Computed values

formula	space group	case	method	ionization potential [eV]
Sc2CrF8	C2/m	(010) surface, ending in 2 F over Sc2CrF4, from the bulk band edges	r2SCAN+U	4.8